Calculated properties

Crystal & System & Functional & Remark & Result \\
\hline
α-quartz SiO2(10-10) surface with 7.6 vicinal Si-OH groups per nm² & etch step (*O)3SiF + HF(g) + NH3(g) → (*O)2SiF2 + *OH + NH3(g) (HF breaking the Si-O back bond, with NH3 as the proton's relay), A_cell = 1.31 nm² & r2SCAN+rVV10 & this method missed its lab check on barriers; a higher saddle may lie on the way; a proton is already shared or passed in the adsorbed state; the reference surface relaxed to a lower form & activation barrier (from the adsorbed state) 1.75 eV \\
β-Si3N4(0001) with 6.0 Si-H and 6.0 NH per nm² & etch step (*N)2(*NH)SiH + HF(g) + H2O(g) → (*N)(*NH)SiHF + *NH + H2O(g) (HF breaking the Si-N back bond (to *N), with H2O as the proton's relay), 1.50 nm² cell & HSE06-D3(BJ)//r2SCAN+rVV10 & r2SCAN+rVV10 missed its lab check on barriers & activation barrier (from the adsorbed state) 1.03 eV; transition-state energy (relative to the separated reactants) 0.08 eV; reverse barrier (from the adsorbed products) 0.29 eV \\
H-terminated Ge(001)-(2×1) & reaction GeH3SiH3(g) + H* → SiH3* + GeH4(g) (exchange with a surface group; the molecule's Si atom gives one of its own H atoms to the leaving group, and takes the surface's) at a surface Ge atom, in-plane supercell area 2.56 nm² & HSE06-D3(BJ)//r2SCAN+rVV10 & not checked against measurements; a higher saddle may lie on the way; a lower path may exist & activation barrier (from the adsorbed state) 2.33 eV; transition-state energy (relative to the separated reactants) 1.76 eV; reverse barrier (from the adsorbed products) 2.42 eV; overall barrier (largest rise from any state to a later one, desorption included) 2.33 eV \\
slab of Si(110) whose top-layer atoms are each capped with one H & etch step (*Si)SiCl3 → *SiCl + SiCl2(g) (SiCl2 leaving; once the site has reacted with 2 HCl), A_cell = 1.25 nm² & RPBE//r2SCAN+rVV10 & r2SCAN+rVV10 missed its lab check on barriers; a higher saddle may lie on the way; a lower path may exist; other bonds change too & activation barrier 0.98 eV \\